According to r2SCAN, substitutional Ta on the Ti site at the maximum of the generalized stacking fault energy (GSFE) curve for 1/3[1̄21̄0] slip on the (101̄0) plane in Ti [P6₃/mmc] (remark: this method probably overstates the magnetism) has a μ(Ta) at the nearest site to the fault plane of 0.18 μB and a μ(Ta) far from the fault of 0.00 μB.